Computed values

We ran r²SCAN+rVV10 on a neutral Te-site vacancy in tetragonal NaInTe2 [I4/mcm, #140] and found that its M_tot(with vacancy) − M_tot(pristine) is 0.00 μB.
We ran r2SCAN on a neutral Ag-site vacancy in monoclinic Ag2HgSiSeS3 [Cm, #8] and found that its M_tot(with vacancy) − M_tot(pristine) is 0.00 μB.
When a neutral Se-site vacancy in tetragonal CuGa3As2Se2 [P-4m2, #115] is calculated with r²SCANh, the M_tot(with vacancy) − M_tot(pristine) is 0.00 μB.
We ran r²SCAN+rVV10 on a neutral Te-site vacancy in trigonal AgBi3Te5 [P3m1, #156] and found that its M_tot(with vacancy) − M_tot(pristine) is 0.00 μB.
We ran r2SCAN on a neutral Sc-site vacancy in tetragonal Sc4RhIn3 [P4/mmm, #123] and found that its M_tot(with vacancy) − M_tot(pristine) is 1.52 μB.
We ran r²SCAN+rVV10 on a neutral Cd-site vacancy in tetragonal Mg2Cd2Te3Se [P-4m2, #115] and found that its M_tot(with vacancy) − M_tot(pristine) is 0.00 μB.
We ran r2SCAN on a neutral O-site vacancy in breyite (CaSiO3) [P-1, #2] and found that its M_tot(with vacancy) − M_tot(pristine) is 0.00 μB.
We ran r2SCAN on a neutral N-site vacancy in orthorhombic Mg2InAsN4 [Pmn2_1, #31] and found that its M_tot(with vacancy) − M_tot(pristine) is 1 μB.
When a neutral Te-site vacancy in tetragonal Cu2InGaTe4 [I-4, #82] is calculated with HSE06, the M_tot(with vacancy) − M_tot(pristine) is 0.00 μB.
When a neutral Ir-site vacancy in hexagonal La23Mg4Ir7 [P6_3mc, #186] is calculated with r2SCAN, the M_tot(with vacancy) − M_tot(pristine) is 1.12 μB.
When a neutral Ga-site vacancy in chalcopyrite CuGaTe2 is calculated with r²SCAN+rVV10, the M_tot(with vacancy) − M_tot(pristine) is 0.00 μB.
We ran r2SCAN on a neutral O-site vacancy in orthorhombic BaGe2O5 [Cmce, #64] and found that its M_tot(with vacancy) − M_tot(pristine) is 0.00 μB.